DFT results

According to DFT-r2SCAN, Fe₆Ga₂B (No. 123) has a heat of formation of -0.02 eV/atom.

At the B3LYP level, Zn₂SiS₄ (No. 82) shows a heat of formation of -0.86 eV/atom.